First-principles data

Task: estimate the r2SCAN result for ordered MgS₀.₂₅Te₀.₇₅ (Cm) (biaxially strained by -2% in the (001) plane).
Answer: longest distance from S to its first shell of neighbours 2.540 Å and strain normal to the (001) plane 2.314 %

Task: estimate the r2SCAN+D3(BJ) result for ordered Hf₀.₅Zr₀.₅STe (Cm) (biaxially strained by +2% in the (100) plane).
Answer: longest distance from S to its first shell of neighbours 2.576 Å and strain normal to the (100) plane -1.003 %